substrate-free HfO₂ film 2 cation layers thick, cut parallel to the (001) plane of the monoclinic P21/c crystal, clean slab with optimized in-plane lattice vectors, areas as cleaved by r2SCAN+rVV10 (remark: not checked against measurements; the film left that phase as it relaxed, and what it became depends on the search) → vertical distance from cation layer 1 to cation layer 2, counted from the surface and averaged over the upper and lower faces 2.389 Å